First-principles data

Compound; Space group; System; Method; Result
CN2OSn2; Pccn, #56; Cl at the O position, 1 out of 8; PBEsol; "net spin magnetic moment per cell 1 μB; maximum local spin moment 0.067 μB"
Ag8Au; -; (110) slab, roughly 12 Å in thickness, corresponding to a {100} face of the cubic parent; PBEsol; E_vac − EF 4.39 eV
AuCoS2; P63/mmc; (11-20) surface, 5.0 Å film; HSEsol; valence band maximum below the vacuum level 6.03 eV
In4PAs3; Pm; S substituting for P, 1 in 4; PET-MAD-S 1.6+D3(BJ) (machine-learned potential); substitution energy E_sub -0.73 eV